Calculated properties

WNbSSe3 (P3m1), (0001) plane strained biaxially by +2%, remaining dimensions unchanged / PBE+D3(BJ) / density of states within about 0.2 eV of the Fermi energy 0.503 states/eV per atom / total energy per atom referenced to zero strain 10.32 meV/atom / average of the two in-plane principal stresses (tension taken as positive) 4.227 GPa
CoNi2Cu3 (Pmmm), -1% uniaxial strain along [010] / DFT (PBE) / density of states within about 0.2 eV of the Fermi energy 0.806 states/eV per atom / spin polarization near the Fermi level -55.54 % / maximum site-projected spin moment 1.739 μB / total energy per atom referenced to zero strain 0.375 meV/atom / uniaxial stress σ (positive in tension) -1.031 GPa
VAlO2Se2 (P-6m2), pressure: 6 GPa / LDA+U / density of states within about 0.2 eV of the Fermi energy 0.364 states/eV per atom / maximum site-projected spin moment 0.881 μB
NiPtCoFe (Pmmm), pressure: 6 GPa / DFT (PBE) / density of states within about 0.2 eV of the Fermi energy 0.664 states/eV per atom / spin polarization near the Fermi level -48.37 % / maximum site-projected spin moment 2.856 μB
Hf3MoSi4 (Pm) / r2SCAN meta-GGA / density of states within about 0.2 eV of the Fermi energy 0.376 states/eV per atom / spin polarization near the Fermi level -3.91 % / maximum site-projected spin moment 0.643 μB
Zn4Sb2S (P4/mmm) / DFT (PBEsol) / density of states within about 0.2 eV of the Fermi energy 0.363 states/eV per atom
Li2GeMoSe6 (R-3) / r2SCAN meta-GGA / density of states within about 0.2 eV of the Fermi energy 0.429 states/eV per atom
Cu6GeGa (Pmm2) / DFT (PBE) / density of states within about 0.2 eV of the Fermi energy 0.277 states/eV per atom
Al3Mo (I4/mmm) / DFT (PBE) / density of states within about 0.2 eV of the Fermi energy 0.789 states/eV per atom / mean magnitude of the group velocity on the Fermi surface 2.989 10⁵ m/s / single-crystal elastic constant C11 160.0 GPa / single-crystal elastic constant C12 176.8 GPa / single-crystal elastic constant C13 78.77 GPa / single-crystal elastic constant C33 258.4 GPa
WMoGe2Si2 (C2/m), +1.5% biaxial strain in the (010) plane, other dimensions held / DFT (PBE) / density of states within about 0.2 eV of the Fermi energy 0.172 states/eV per atom
ReWO6 (P4/mmm), -3% (110) biaxial strain / DFT (PBEsol) / density of states within about 0.2 eV of the Fermi energy 0.158 states/eV per atom
SnSeTe (P3m1), under uniaxial strain of -2.25% in the [1-100] direction / PBE+D3(BJ) / density of states within about 0.2 eV of the Fermi energy 0.503 states/eV per atom / mean magnitude of the group velocity on the Fermi surface 6.576 10⁵ m/s / total energy per atom referenced to zero strain 2.013 meV/atom / uniaxial stress σ (positive in tension) -0.953 GPa
V2NbTaN4 (Pmm2) / PW91 (remark: doubtful) / density of states within about 0.2 eV of the Fermi energy 0.123 states/eV per atom
In2SbAsSeTe5 (Pm), +1% biaxial strain in the (001) plane / PBE+D3(BJ) (remark: doubtful) / density of states within about 0.2 eV of the Fermi energy 0.240 states/eV per atom
ZrSi2C2Sn (Imm2), on the lattice of GeSi2C2Sn / DFT (PBE) / density of states within about 0.2 eV of the Fermi energy 0.571 states/eV per atom
In4Cu (I4/mmm), under uniaxial strain of -1.5% in the [100] direction / DFT (PBE) / density of states within about 0.2 eV of the Fermi energy 0.416 states/eV per atom / total energy per atom referenced to zero strain 0.609 meV/atom / uniaxial stress σ (positive in tension) -0.390 GPa
GaTlSeTe (R3m) / LDA (VWN) / density of states within about 0.2 eV of the Fermi energy 0.138 states/eV per atom
Ti3Ni3Al2 (Pm), +2% uniaxial strain along [001], other dimensions held / DFT (PBEsol) / density of states within about 0.2 eV of the Fermi energy 0.894 states/eV per atom / total energy per atom referenced to zero strain 4.211 meV/atom / uniaxial stress σ (positive in tension) 4.872 GPa
FeMoB2 (Pmc21) / DFT (PBEsol) / density of states within about 0.2 eV of the Fermi energy 0.627 states/eV per atom / spin polarization near the Fermi level -39.11 % / maximum site-projected spin moment 1.396 μB
Hf4ZrN5 (Immm), +1% biaxial strain in the (001) plane / DFT (PBEsol) / density of states within about 0.2 eV of the Fermi energy 0.287 states/eV per atom / total energy per atom referenced to zero strain 3.528 meV/atom / average of the two in-plane principal stresses (tension taken as positive) 5.157 GPa
face-centered cubic Au, -1.5% (001) biaxial strain / r2SCAN meta-GGA / density of states within about 0.2 eV of the Fermi energy 0.269 states/eV per atom / mean magnitude of the group velocity on the Fermi surface 14.29 10⁵ m/s / total energy per atom referenced to zero strain 1.801 meV/atom / average of the two in-plane principal stresses (tension taken as positive) -1.036 GPa
TiTe2, two-dimensional structure / DFT (PBEsol) / density of states within about 0.2 eV of the Fermi energy 0.485 states/eV per atom
NbTa2TiC4 (P2/m), +1.5% (001) biaxial strain / DFT (PBEsol) / density of states within about 0.2 eV of the Fermi energy 0.346 states/eV per atom / total energy per atom referenced to zero strain 8.985 meV/atom / average of the two in-plane principal stresses (tension taken as positive) 8.868 GPa
PtAuNi2Si2 (P3m1), -1.5% biaxial strain in the (0001) plane, other dimensions held / DFT (PBE) / density of states within about 0.2 eV of the Fermi energy 0.358 states/eV per atom
CuTa (P4/mmm) / revPBE / density of states within about 0.2 eV of the Fermi energy 0.897 states/eV per atom / mean magnitude of the group velocity on the Fermi surface 4.921 10⁵ m/s
Co2WMoTa4 (P4/mmm), (110) plane strained biaxially by +2.25%, remaining dimensions unchanged / DFT (PBE) / density of states within about 0.2 eV of the Fermi energy 0.604 states/eV per atom / spin polarization near the Fermi level 55.90 % / maximum site-projected spin moment 1.162 μB / total energy per atom referenced to zero strain 23.39 meV/atom / average of the two in-plane principal stresses (tension taken as positive) 10.21 GPa
CoMo2 (I4/mcm), in the Ta2Co lattice / DFT (PBE) / density of states within about 0.2 eV of the Fermi energy 1.185 states/eV per atom
Sn5PbCa2 (Pmmm), strained +4.5% in shear between [100] and [001] / r2SCAN meta-GGA / density of states within about 0.2 eV of the Fermi energy 0.350 states/eV per atom
NbZrSi2 (Pmc21) / DFT (PBEsol) / density of states within about 0.2 eV of the Fermi energy 0.475 states/eV per atom
GeTeSe4 (Cmmm) / DFT-LDA / density of states within about 0.2 eV of the Fermi energy 0.693 states/eV per atom
HfSi (Cmmm) / r2SCAN meta-GGA / density of states within about 0.2 eV of the Fermi energy 0.421 states/eV per atom
BiInCuNi2 (P3m1), in the Ni2AuInBi lattice / DFT (PBEsol) / density of states within about 0.2 eV of the Fermi energy 0.371 states/eV per atom